compound; symmetry; theory; result
monoclinic Cu₂Al₂Se₃S; C2, #5; r2SCAN meta-GGA; single-crystal elastic constant C46 0.2 GPa
rhombohedral TaNbV₂O₆; R3, #146; r2SCAN+U and HSE06; single-crystal elastic constant C15 -11.3 GPa
trigonal BaMnSnF₆; P3, #143; r2SCAN+U and HSE06; "single-crystal elastic constant C11 88.8 GPa; single-crystal elastic constant C12 42.9 GPa; single-crystal elastic constant C13 34.8 GPa; single-crystal elastic constant C33 61.7 GPa; single-crystal elastic constant C44 25.2 GPa; single-crystal elastic constant C14 1.7 GPa"
orthorhombic Cs₂LiVO₄; Cmc2₁, #36; r2SCAN meta-GGA; "single-crystal elastic constant C44 5.5 GPa; single-crystal elastic constant C55 6.2 GPa; single-crystal elastic constant C66 11.0 GPa"
CaMo2O7; P21; r2SCAN meta-GGA; "single-crystal elastic constant C11 63.2 GPa; single-crystal elastic constant C12 12.2 GPa; single-crystal elastic constant C13 12.1 GPa; single-crystal elastic constant C22 52.1 GPa; single-crystal elastic constant C23 -5.1 GPa; single-crystal elastic constant C33 60.3 GPa"
CaLaFeSnO6; Pc; r2SCAN+U and HSE06; "single-crystal elastic constant C11 281 GPa; single-crystal elastic constant C12 124 GPa; single-crystal elastic constant C13 123 GPa; single-crystal elastic constant C22 267 GPa; single-crystal elastic constant C23 116 GPa; single-crystal elastic constant C33 271 GPa"
monoclinic Cu₂GeO₃; Cc, #9; r2SCAN meta-GGA; single-crystal elastic constant C46 -17.0 GPa
IrNb3(PO4)6; R3; r2SCAN meta-GGA; single-crystal elastic constant C15 2.5 GPa
monoclinic Cu₂C₅NH₄SCl; Pc, #7; r2SCAN meta-GGA; "single-crystal elastic constant C44 11.8 GPa; single-crystal elastic constant C55 9.2 GPa; single-crystal elastic constant C66 6.3 GPa; single-crystal elastic constant C15 -4.1 GPa; single-crystal elastic constant C25 -6.0 GPa; single-crystal elastic constant C35 -5.3 GPa"
monoclinic Ca₄Al₂Si₂O₁₁; C2, #5; r2SCAN meta-GGA; "single-crystal elastic constant C44 75.9 GPa; single-crystal elastic constant C55 75.2 GPa; single-crystal elastic constant C66 92.2 GPa; single-crystal elastic constant C15 16.5 GPa; single-crystal elastic constant C25 -18.4 GPa; single-crystal elastic constant C35 -0.7 GPa"
trigonal La₆ZnGe₂S₁₄; P3, #143; r2SCAN meta-GGA; single-crystal elastic constant C15 2.1 GPa
monoclinic Li₆PS₅I; -; r2SCAN meta-GGA; single-crystal elastic constant C46 -1.1 GPa
RhSeF; P3m1; r2SCAN+rVV10 and r2SCAN; "single-crystal elastic constant C11 169 GPa; single-crystal elastic constant C12 56.8 GPa; single-crystal elastic constant C13 33.1 GPa; single-crystal elastic constant C33 50.5 GPa; single-crystal elastic constant C44 22.6 GPa; single-crystal elastic constant C14 -14.6 GPa"
monoclinic C₃H₉Cl₃GaOP; Cc, #9; r2SCAN+rVV10 and r2SCAN; "single-crystal elastic constant C11 19.6 GPa; single-crystal elastic constant C12 4.0 GPa; single-crystal elastic constant C13 10.8 GPa; single-crystal elastic constant C22 16.2 GPa; single-crystal elastic constant C23 6.5 GPa; single-crystal elastic constant C33 14.6 GPa"
monoclinic TiVO₄; Cm, #8; r2SCAN+U and HSE06; "single-crystal elastic constant C44 61.2 GPa; single-crystal elastic constant C55 76.5 GPa; single-crystal elastic constant C66 37.7 GPa; single-crystal elastic constant C15 -18.0 GPa; single-crystal elastic constant C25 1.6 GPa; single-crystal elastic constant C35 -9.6 GPa"
monoclinic ZnSnAsP; Cc, #9; r2SCAN meta-GGA; single-crystal elastic constant C46 0.1 GPa